## Sc₃InS₆ (C2/c)
G0W0@r2SCAN (with r2SCAN's spin-orbit coupling added) results
theoretical min. direct gap (G0W0, incl. SOC): 2.68 eV
theoretical difference between the direct and fundamental band gaps (G0W0+SOC): 0.02 eV

## Hg2MoO3(SeO3) (Pbcm)
G0W0@r2SCAN (with r2SCAN's spin-orbit coupling added) results
theoretical min. direct gap (G0W0, incl. SOC): 3.78 eV
theoretical difference between the direct and fundamental band gaps (G0W0+SOC): 0.27 eV

## SbS₂ (C2/m)
G0W0@r2SCAN (with r2SCAN's spin-orbit coupling added) results
theoretical min. direct gap (G0W0, incl. SOC): 2.11 eV
theoretical difference between the direct and fundamental band gaps (G0W0+SOC): 0.38 eV

## InNbO₃ (C2/m)
G0W0@r2SCAN (with r2SCAN's spin-orbit coupling added) results
theoretical min. direct gap (G0W0, incl. SOC): 3.32 eV
theoretical difference between the direct and fundamental band gaps (G0W0+SOC): 0.02 eV

## Sr2LuBiO6 (P21/c)
G0W0@r2SCAN (with r2SCAN's spin-orbit coupling added) results
theoretical min. direct gap (G0W0, incl. SOC): 3.95 eV
theoretical difference between the direct and fundamental band gaps (G0W0+SOC): 0.20 eV

## TaVO₅ (Pnma)
G0W0@r2SCAN (with r2SCAN's spin-orbit coupling added) results
theoretical min. direct gap (G0W0, incl. SOC): 3.99 eV
theoretical difference between the direct and fundamental band gaps (G0W0+SOC): 0.02 eV

## BaS₂ (C2/c)
G0W0@r2SCAN (with r2SCAN's spin-orbit coupling added) results
theoretical min. direct gap (G0W0, incl. SOC): 3.54 eV
theoretical difference between the direct and fundamental band gaps (G0W0+SOC): 0.02 eV

## Zn₂GaAsN₄ (Pmn2₁)
G0W0@r2SCAN (with r2SCAN's spin-orbit coupling added) results
theoretical min. direct gap (G0W0, incl. SOC): 2.99 eV
theoretical difference between the direct and fundamental band gaps (G0W0+SOC): 0.00 eV